Calculated properties

compound; case; theory; remark; result
the gas-phase reaction AlMeCl2 + H2O → AlMeCl(OH) + HCl; -; PBE0-D3(BJ)//ωB97M-V; "not checked against measurements; the saddle lies below the separated products; the reactants first form a complex; the barrier from the reactants' complex may be much higher"; enthalpy of activation, ΔH‡, at T = 298 K for a single step, with separated reactants as the zero of enthalpy -14.6 kJ/mol
gas-phase reaction Rh(cod)Cp → Rh(cyclo[CH2CH2CHCHCH2CHCHCH]) + CpH; cod: 1,5-cyclooctadiene; RPBE//PBE0-D3(BJ); the same calculation in ωB97M-V missed its lab check on main-group barriers; activation enthalpy ΔH‡ at 298 K, one step 293.3 kJ/mol
the gas-phase reaction HfCpCl3 + Si(NH2)4 → Hf(NH2)CpCl2 + SiCl(NH2)3; "second reactant: a molecular model of an amino group; surface modeled: silicon nitride"; ωB97M-V//ωB97X-D3(BJ); "not checked against measurements; the saddle lies below the separated products; another of the model's groups binds in the highest saddle, which may lie too low"; Δ‡H at 298 K (singlet PES, referenced to separated reactants) -25.3 kJ/mol
gas-phase reaction Sn(NMe2)4 + HF → SnF(NMe2)3 + HNMe2; -; PBE0-D3(BJ); "not checked against measurements; the reactants first form a complex; the barrier from the reactants' complex may be much higher"; "enthalpy of activation, ΔH‡, at T = 298 K for a single step, with separated reactants as the zero of enthalpy -59.1 kJ/mol; entropy of the transition state relative to the separated reactants at 298 K and 1 bar, single step -138 J/(mol K)"
the gas-phase reaction Si(CH3)2(N(CH3)2)2 + Si(NH2)4 → Si(CH3)2(N(CH3)2)(NHSi(NH2)3) + HN(CH3)2; "second reactant: a molecular model of an amino group; surface modeled: silicon nitride"; PW6B95-D3(BJ)//ωB97X-D3(BJ); not checked against measurements; Δ‡H at 298 K (singlet PES, referenced to separated reactants) 131.4 kJ/mol
the gas-phase silylation Nb(N(CH3)2)5 + SiH4 → Nb(N(CH3)2)4(SiH3) + HN(CH3)2; -; PBE0-D3(BJ)//ωB97X-D3(BJ); not checked against measurements; Δ‡H at 298 K (singlet PES, referenced to separated reactants) 108.4 kJ/mol
gas-phase proton-transfer reaction ZnCl2 + HI → ZnClI + HCl; -; ωB97M-V//ωB97X-D3(BJ); this method missed its lab check on activation energies; Δ‡H at 298 K (singlet PES, referenced to separated reactants) 5.8 kJ/mol
gas-phase silylation Al(CH3CH(CH3)O)(CH3)2 + SiH4 → Al(CH3CH(CH3)O)(SiH3)(CH3) + CH4; -; r²SCAN-D4//ωB97X-D3(BJ); not checked against measurements; Δ‡H at 298 K (singlet PES, referenced to separated reactants) 120.4 kJ/mol